aluminum rubidium sulfate in P-3m1, No. 164 by r2SCAN → mean Bader basin volume (Rb) 26.0 Å³, mean Bader basin volume (Al) 3.1 Å³, mean Bader basin volume (S) 3.4 Å³, mean Bader basin volume (O) 15.8 Å³
CaLa2Cu in Cmcm, No. 63 by r2SCAN → mean Bader basin volume (Ca) 18.9 Å³, mean Bader basin volume (La) 36.2 Å³, mean Bader basin volume (Cu) 33.8 Å³
LaRh2GeBi in P4/nmm, No. 129 by r2SCAN → mean Bader basin volume (La) 22.2 Å³, mean Bader basin volume (Rh) 20.8 Å³, mean Bader basin volume (Ge) 16.7 Å³, mean Bader basin volume (Bi) 24.6 Å³
YPt2Al3 in P6/mmm by r2SCAN → mean Bader basin volume (Y) 15.5 Å³, mean Bader basin volume (Pt) 31.9 Å³, mean Bader basin volume (Al) 8.8 Å³
NiPd2F9 in P321, No. 150 by r2SCAN+U → mean Bader basin volume (Ni) 9.4 Å³, mean Bader basin volume (Pd) 11.2 Å³, mean Bader basin volume (F) 13.6 Å³
Sr3GeSe4 in Pmn21, No. 31 by r2SCAN+rVV10 → mean Bader basin volume (Sr) 19.5 Å³, mean Bader basin volume (Ge) 22.7 Å³, mean Bader basin volume (Se) 38.5 Å³
moganite (silicon(IV) oxide) in C2/c, No. 15 by r2SCAN → mean Bader basin volume (Si) 2.7 Å³, mean Bader basin volume (O) 17.6 Å³
Sr3Au4Zn2 in C2/m, No. 12 by r2SCAN → mean Bader basin volume (Sr) 19.3 Å³, mean Bader basin volume (Au) 31.4 Å³, mean Bader basin volume (Zn) 18.5 Å³
VNiPt4 in Cmmm by r2SCAN → mean Bader basin volume (V) 8.5 Å³, mean Bader basin volume (Ni) 10.0 Å³, mean Bader basin volume (Pt) 16.5 Å³
Y3Ga4Al2 in C2/m by r2SCAN → mean Bader basin volume (Y) 17.1 Å³, mean Bader basin volume (Ga) 27.4 Å³, mean Bader basin volume (Al) 15.0 Å³
Ca8Bi4H2O in I4/mmm, No. 139 by r2SCAN+rVV10 → mean Bader basin volume (Ca) 14.8 Å³, mean Bader basin volume (Bi) 53.5 Å³, mean Bader basin volume (O) 16.7 Å³, mean Bader basin volume (H) 11.0 Å³
TiNbZnIn in Pmmm, No. 47 by r2SCAN → mean Bader basin volume (Ti) 11.9 Å³, mean Bader basin volume (Nb) 18.8 Å³, mean Bader basin volume (Zn) 17.1 Å³, mean Bader basin volume (In) 21.4 Å³
LaSn in Cmcm, No. 63 by r2SCAN → mean Bader basin volume (La) 27.0 Å³, mean Bader basin volume (Sn) 37.4 Å³
CsK(OH)I in P21/m by r2SCAN+rVV10 → mean Bader basin volume (Cs) 40.1 Å³, mean Bader basin volume (K) 21.4 Å³, mean Bader basin volume (O) 20.9 Å³, mean Bader basin volume (H) 4.1 Å³, mean Bader basin volume (I) 58.1 Å³
CaSn(SO4)2 in P-3m1, No. 164 by r2SCAN → mean Bader basin volume (Ca) 12.4 Å³, mean Bader basin volume (Sn) 22.9 Å³, mean Bader basin volume (S) 3.4 Å³, mean Bader basin volume (O) 15.7 Å³
NaLiFe(PO4)F in Pnma by r2SCAN+U → mean Bader basin volume (Na) 8.1 Å³, mean Bader basin volume (Li) 3.3 Å³, mean Bader basin volume (Fe) 9.5 Å³, mean Bader basin volume (P) 2.8 Å³, mean Bader basin volume (O) 15.4 Å³, mean Bader basin volume (F) 14.1 Å³